At the MS2 level, a 2D sheet of ordered AlSe0.5S0.5 (space group No. 160) (number of layers: 3) shows a calculated band gap of 1.9 eV.
At the PBE+D3(BJ) level, a 2D sheet of 1T-SnSSe (number of layers: 3) (remark: doubtful) shows an electron affinity of 5.0 eV.
According to HSE03, a (110) slab of β-HgS (space group No. 216) (thickness t = 12.5 Å) has an ionization potential of 5.9 eV. In the lab, HgS (phase not stated) shows an ionisation energy of 5.9 eV (photoelectric threshold).
At the DFT (LDA) level, YScIn2N4 (space group No. 10) shows a bulk modulus of 196 GPa.
At the RPBE level, a 2D sheet of WTeS (space group No. 12) (1L nanosheet) shows an ionization potential of 4.6 eV.
At the DFT-PBEsol level, gold incorporated on the cobalt sublattice in CoNi3Al4 (space group No. 123) (substitution level 1/4) shows a substitution energy of 1.0 eV.
According to DFT-PBE, Tl3TaS2Se2 (space group No. 42) has a lattice constant a of 10.85 Å, a lattice constant b of 11.63 Å, a lattice constant c of 7.996 Å, a density of 6.691 g/cm³, a mean distance to the nearest neighbour of 2.649 Å and a mean distance from Ta to its 4 nearest neighbours of 2.354 Å.
At the WC level, Nb substituting for Mo in MoSiC2 (space group P63mc) (25% Nb) shows a density of states within about 0.4 eV of the Fermi level of 0.431 states/eV per atom.
At the WC level, the (11-20) surface of Zn2SeTe (space group P3m1) (8.2 Å film) (remark: doubtful: it includes the strain energy of another functional's geometry) shows a surface energy of 0.3 J/m².
According to DFT-r2SCAN, a (11-20) slab of ordered GaP0.4As0.6 (space group No. 160) (thickness t = 8.0 Å) (remark: doubtful: it includes the strain energy of another functional's geometry) has a surface energy of 0.8 J/m².
According to vdW-DF-cx, a neutral indium vacancy defect in In2AlP3 (space group No. 164) (24-atom simulation cell) has a density of states within about 0.4 eV of the Fermi level of 0.521 states/eV per atom.
According to PET-OMAD-S+D3(BJ) (machine-learned potential), a 2D sheet of ordered BiSbSe0.5S1.5Te (space group No. 6) (1L nanosheet) has a cleavage energy of 0.6 J/m².
At the AM05 level, a 2D sheet of BiSb3Te6 shows an ionization potential of 4.9 eV.
At the revPBE level, a (11-20) slab of SnSi5 (space group No. 156) (4.0 Å slab, dangling bonds saturated with H) (remark: doubtful: it includes the strain energy of another functional's geometry) shows a surface energy relative to the bulk and H2 molecules of 0.017 J/m².
At the DFT-HSE06 level, a (110) surface slab of AlP (roughly 8 Å in thickness, outermost P sites occupied by N) shows a calculated band gap of 1.4 eV.
At the DFT-PBE level, a (110) slab of Heusler MnNi2Ge (thickness t = 4.1 Å) shows a net magnetic moment of 1.2 μB per atom.
According to DFT (LDA), a (001) slab of ordered NiGe0.5Si0.5 (space group No. 4) (thickness t = 13.7 Å) has a mean distance to the nearest neighbour of 2.293 Å, a distance between the film's outermost nuclei of 13.01 Å and a shortest distance between two atoms of 2.172 Å.
According to PET-OMat-S (machine-learned potential), Fe2CoNi (space group Pmmm) has a volume of 11 Å³ per atom.
According to DFT (LDA), a (100) slab of MgCuSe2 (space group No. 31) (thickness t = 4.0 Å) has a work function of 5.7 eV.
At the DFT-PBE level, LiMnAsO4 (space group No. 62) (remark: not the ground state) shows a lattice constant a of 10.84 Å, a lattice constant b of 6.218 Å, a lattice constant c of 4.974 Å, a density of 3.979 g/cm³ and a mean distance from Mn to its 6 nearest neighbours of 2.220 Å.
According to DFT (LDA), a (010) slab of Cd2HgS2Se (space group No. 8) (thickness t = 6.2 Å) has a surface energy of 0.5 J/m².
At the DFT-PBEsol level, the (100) surface of BaNbMnAs2 (space group I-4m2) (6.0 Å film) (remark: doubtful) shows a net magnetic moment of 0.3 μB per atom.
At the PBE0@PBE level, Ga2AlNP2 (space group No. 44) shows a calculated band gap of 1.7 eV.
At the DFT-PBEsol level, a neutral Se-on-Te antisite (site 2 of 2) in Tl8SeS4Te3 (space group Cmm2) (32-atom cell, from the pure elements) shows a formation energy of -0.2 eV.